MoTiS4 [P-6m2], P_S defect (next to 3 Ti), 1 out of 16
functional: GFN1-xTB (tight binding)
remark: doubtful: it relaxed to a cell whose proportions differ from the given one's by over 8%
D(E) averaged from about 0.4 eV below to about 0.4 eV above EF: 0.341 states/eV per atom

fluorite-type Ga2Pt [Fm-3m]
functional: PW91
remark: doubtful
D(E) averaged from about 0.4 eV below to about 0.4 eV above EF: 0.445 states/eV per atom

NbTiSrBaO6 [Pmmm]
functional: PBE
D(E) averaged from about 0.4 eV below to about 0.4 eV above EF: 0.222 states/eV per atom
alloy formation enthalpy from the P4/mmm parent compounds Sr2TiNbO6 and Ba2TiNbO6: 2.659 meV/atom

In2Ag9Au [P4/mmm], Cd_In defect, 1 out of 4
functional: r2SCAN
remark: doubtful
D(E) averaged from about 0.4 eV below to about 0.4 eV above EF: 0.261 states/eV per atom

Ni4Pd2PtMn [P4mm]
functional: PBEsol
D(E) averaged from about 0.4 eV below to about 0.4 eV above EF: 1.377 states/eV per atom
spin polarization near the Fermi level: -20.44 %
largest local spin magnetic moment μ_spin: 3.213 μB

AlNbHfC [P-3m1], neutral V_C defect (next to 6 Nb), simulation box of 32 atoms
functional: r2SCAN
D(E) averaged from about 0.4 eV below to about 0.4 eV above EF: 0.441 states/eV per atom

Zr2Ta3 [R-3m]
functional: PBE
D(E) averaged from about 0.4 eV below to about 0.4 eV above EF: 1.507 states/eV per atom

ordered AgAl0.5In0.5 [Pmm2]
functional: PBE
D(E) averaged from about 0.4 eV below to about 0.4 eV above EF: 0.294 states/eV per atom

TiZrHf2N4 [C2/m], neutral V_Zr defect, simulation box of 32 atoms
functional: r²SCAN+D3(BJ)
D(E) averaged from about 0.4 eV below to about 0.4 eV above EF: 0.275 states/eV per atom

ordered PtS0.5Se1.5 [Pm], Sb_Pt defect (next to 2 S and 4 Se), x_Sb = 25%
functional: r²SCAN+D3(BJ)
D(E) averaged from about 0.4 eV below to about 0.4 eV above EF: 0.347 states/eV per atom

ordered IrSi0.25Ge0.75 [R3], Sb_Si defect, 1 out of 4
functional: PBEsol
remark: doubtful: the average over energy may be far from the value at the Fermi level itself, and can even change the other way
D(E) averaged from about 0.4 eV below to about 0.4 eV above EF: 0.247 states/eV per atom

InAuLa [P-62m], Ag_Au defect (next to 6 In and 3 La), 1 out of 9
functional: r2SCAN
D(E) averaged from about 0.4 eV below to about 0.4 eV above EF: 0.523 states/eV per atom

Ti2Zr4NbHfSi8 [Pm]
functional: WC
D(E) averaged from about 0.4 eV below to about 0.4 eV above EF: 0.380 states/eV per atom

PtBaSb [P-6m2], neutral V_Sb defect, simulation box of 24 atoms
functional: r2SCAN
D(E) averaged from about 0.4 eV below to about 0.4 eV above EF: 0.509 states/eV per atom

(10-10) hcp Al surface, slab thickness = 9.9 Å
functional: revPBE
D(E) averaged from about 0.4 eV below to about 0.4 eV above EF: 0.472 states/eV per atom

SiC [Pmm2], N_C defect (next to 4 C), +2.4% (010) epitaxial strain, dopant fraction 1/16
functional: TPSS
D(E) averaged from about 0.4 eV below to about 0.4 eV above EF: 0.171 states/eV per atom

ZnLi3 [Fm-3m], Bi_Zn defect, 1 out of 8
functional: optB88-vdW
D(E) averaged from about 0.4 eV below to about 0.4 eV above EF: 0.401 states/eV per atom

RhCu3 [Pm-3m]
functional: PBE
D(E) averaged from about 0.4 eV below to about 0.4 eV above EF: 0.800 states/eV per atom
maximum zone-centre vibrational frequency of the computational cell: 238.9 cm-1
enthalpy of mixing ΔH_mix with respect to pure Fm-3m rhodium and Fm-3m copper: 47.68 meV/atom

ordered Zr0.5Ti0.5Pb [Pmma], W_Ti defect, x_W = 12.5%
functional: LDA
D(E) averaged from about 0.4 eV below to about 0.4 eV above EF: 0.710 states/eV per atom

hcp Mg, neutral V_Mg defect, simulation box of 36 atoms
functional: r²SCAN+rVV10
D(E) averaged from about 0.4 eV below to about 0.4 eV above EF: 0.369 states/eV per atom

SrAg4SbBi [R3m], Hg_Ag defect (next to 9 Ag, 1 Bi, 3 Sb and 1 Sr), 1 out of 16
functional: PBEsol
D(E) averaged from about 0.4 eV below to about 0.4 eV above EF: 0.219 states/eV per atom

MnAl6 [Cmcm], Ti substituting for Mn, 1 in 4
functional: SCAN
D(E) averaged from about 0.4 eV below to about 0.4 eV above EF: 0.419 states/eV per atom

VCr3Te6 [R-3]
functional: PBE
D(E) averaged from about 0.4 eV below to about 0.4 eV above EF: 0.400 states/eV per atom
spin polarization near the Fermi level: 58.10 %
largest local spin magnetic moment μ_spin: 3.091 μB

ordered PdSi0.5Ge0.5 [Pmc21]
functional: PBEsol
D(E) averaged from about 0.4 eV below to about 0.4 eV above EF: 0.268 states/eV per atom
alloy formation enthalpy from the Pnma parent compounds PdSi and PdGe: 13.21 meV/atom